Calculated properties

Cs5AuO2Te (space group P4/mmm) | ωB97X | computed bandgap energy 6.22 eV